DFT results

At the PBEsol level, ZnSiN2 (space group I-42d) (+2% biaxial strain in the (110) plane) (remark: without LO-TO splitting) shows a highest optical phonon frequency at Γ of 847 cm^-1.